{"formula": "Nb₂AsP(100)", "sg": "Imm2, no. 44", "case": "5.1 Å thin film", "xc": "PET-OMAD-S (machine-learned potential)", "surface energy σ [J m⁻²]": 2.57}
{"formula": "indium lead telluride (InPbTe₂)", "sg": "R3̄m, no. 166", "case": "(112̄0) slab, 9.0 Å thin film", "xc": "PET-OMAD-S (machine-learned potential)", "surface energy σ [J m⁻²]": 0.33}
{"formula": "CoCu2", "sg": "Fm-3m", "case": "(110) surface, 7.8 Å film", "xc": "PBEsol", "remark": "doubtful: it includes the strain energy of another functional's geometry", "surface energy σ [J m⁻²]": 1.80}
{"formula": "MgGeAs2", "sg": "I-42d", "case": "(110) surface, 6.3 Å film", "xc": "SevenNet-0 (machine-learned potential)", "surface energy σ [J m⁻²]": 0.54}
{"formula": "titanium tin sulfide (TiSnS₄)", "sg": "Imma, no. 74", "case": "(110) slab, 5.0 Å thin film", "xc": "PET-OMat-S+D3(BJ) (machine-learned potential)", "surface energy σ [J m⁻²]": 0.50}
{"formula": "vanadium nitride (VN)", "sg": "F4̄3m, no. 216", "case": "(110) slab, 7.7 Å thin film", "xc": "PBEsol", "remark": "doubtful: it includes the strain energy of another functional's geometry", "surface energy σ [J m⁻²]": 1.75}
{"formula": "LaLuO3", "sg": "P3m1", "case": "(11-20) surface, 3.8 Å film", "xc": "PBE+D3", "remark": "doubtful: it includes the strain energy of another functional's geometry", "surface energy σ [J m⁻²]": 1.14}
{"formula": "δ1-MoN(112̄0)", "case": "8.6 Å thin film", "xc": "PBE", "surface energy σ [J m⁻²]": 1.83}
{"formula": "LaY intermetallic", "sg": "P3m1, no. 156", "case": "(112̄0) slab, 3.7 Å thin film", "xc": "SevenNet-0 (machine-learned potential)", "surface energy σ [J m⁻²]": 0.62}
{"formula": "Au3Mg2", "sg": "P-3m1", "case": "(0001) surface, 16.8 Å film", "xc": "LDA", "remark": "doubtful: it includes the strain energy of another functional's geometry", "surface energy σ [J m⁻²]": 1.00}
{"formula": "TaAg intermetallic", "sg": "P4/nmm, no. 129", "case": "(001) slab, 12.1 Å thin film", "xc": "WC", "remark": "doubtful: it includes the strain energy of another functional's geometry", "surface energy σ [J m⁻²]": 4.08}
{"formula": "tetragonal ZrO₂(100)", "case": "9.1 Å thin film", "xc": "PBE", "surface energy σ [J m⁻²]": 1.32, "experiment": "ZrO2 (tetragonal, P42/nmc): mean surface energy = 0.9 J/m² (powder, nanostructure, surface enthalpy, nanocrystalline, area from XRD crystallite size, oxide melt solution calorimetry)"}
{"formula": "Fe(001)", "sg": "Fm3̄m, no. 225", "case": "18.7 Å thin film", "xc": "WC", "remark": "doubtful: it includes the strain energy of another functional's geometry", "surface energy σ [J m⁻²]": 3.78, "experiment": "Fe (phase not stated): mean surface energy = 1.95 J/m² (crystal-vapour)"}
{"formula": "gallium aluminum antimonide (GaAlSb₂)", "sg": "P4̄m2, no. 115", "case": "(100) slab, 10.9 Å thin film", "xc": "PBEsol", "surface energy σ [J m⁻²]": 0.61}
{"formula": "lutetium nitride (LuN)", "sg": "Fm3̄m, no. 225", "case": "(001) slab, 7.0 Å thin film", "xc": "MACE-MPA-0 (machine-learned potential)", "surface energy σ [J m⁻²]": 1.14}
{"formula": "iron niobium oxide (FeNbO₄)", "sg": "Cmmm, no. 65", "case": "(010) slab, 13.4 Å thin film", "xc": "PBEsol", "remark": "not the ground state", "surface energy σ [J m⁻²]": 0.29}
{"formula": "cubic AlP(110)", "case": "5.8 Å thin film", "xc": "PBEsol", "surface energy σ [J m⁻²]": 1.06}
{"formula": "PbCl2-type YbH₂(110)", "case": "5.9 Å thin film", "xc": "MACE-MPA-0+D3(BJ) (machine-learned potential)", "surface energy σ [J m⁻²]": 1.27}
{"formula": "orthorhombic CaBr₂(001)", "case": "8.6 Å thin film", "xc": "PET-MAD-S 1.6 (machine-learned potential)", "surface energy σ [J m⁻²]": 0.37}
{"formula": "bismuth arsenide (BiAs)", "sg": "C2/m, no. 12", "case": "(100) slab, 14.4 Å thin film", "xc": "PET-OMAD-S (machine-learned potential)", "surface energy σ [J m⁻²]": 0.25}
{"formula": "tantalum tungsten molybdenum silicide (TaWMo₂Si₈)", "sg": "Cmm2, no. 35", "case": "(010) slab, 11.8 Å thin film", "xc": "PBEsol", "surface energy σ [J m⁻²]": 2.51}
{"formula": "M'-YTaO₄(010)", "sg": "P2/c, no. 13", "case": "16.3 Å thin film", "xc": "PBE", "remark": "doubtful: it includes the strain energy of another functional's geometry", "surface energy σ [J m⁻²]": 0.60}
{"formula": "Pb₂Si₃C₅(100)", "sg": "C2, no. 5", "case": "15.0 Å thin film", "xc": "PBE", "surface energy σ [J m⁻²]": 1.30}
{"formula": "iron nickel boride (FeNiB₂)", "sg": "Pmn2₁, no. 31", "case": "(010) slab, 10.2 Å thin film", "xc": "revPBE", "remark": "doubtful: it includes the strain energy of another functional's geometry", "surface energy σ [J m⁻²]": 2.42}
{"formula": "potassium palladium oxide (K₂PdO₂)", "sg": "Immm, no. 71", "case": "(010) slab, 10.5 Å thin film", "xc": "MACE-MPA-0 (machine-learned potential)", "surface energy σ [J m⁻²]": 0.40}
{"formula": "Ti3S4", "sg": "P63/m", "case": "(0001) surface, 8.4 Å film", "xc": "PBE", "remark": "doubtful: it includes the strain energy of another functional's geometry", "surface energy σ [J m⁻²]": 0.93}
{"formula": "orthorhombic tridymite (SiO₂)", "sg": "C222₁, no. 20", "case": "(110) slab, 13.0 Å thin film", "xc": "PBEsol+D3(BJ)", "remark": "doubtful: it includes the strain energy of another functional's geometry", "surface energy σ [J m⁻²]": 1.72, "experiment": "SiO2 (amorphous): mean surface energy = 0.26 J/m² (296 K, total surface energy (enthalpy), heat of solution)"}
{"formula": "strontium copper arsenide (SrCu₄As₂)", "sg": "R3̄m, no. 166", "case": "(101̄0) slab, 3.6 Å thin film", "xc": "PBE", "surface energy σ [J m⁻²]": 0.91}
{"formula": "TiRu₂ intermetallic", "sg": "I4₁/amd, no. 141", "case": "(001) slab, 17.6 Å thin film", "xc": "PBE", "remark": "doubtful: it includes the strain energy of another functional's geometry", "surface energy σ [J m⁻²]": 2.34}
{"formula": "tantalum niobium oxide (TaNbO₅)", "sg": "Cm, no. 8", "case": "(010) slab, 7.7 Å thin film", "xc": "PBEsol", "surface energy σ [J m⁻²]": 0.69}
{"formula": "Fe2Ni3", "sg": "C2/m", "case": "(100) surface, 7.2 Å film", "xc": "MACE-MPA-0 (machine-learned potential)", "surface energy σ [J m⁻²]": 2.52}
{"formula": "Hg₃SeTe₂(112̄0)", "sg": "P3m1, no. 156", "case": "6.8 Å thin film", "xc": "PBEsol", "surface energy σ [J m⁻²]": 0.19}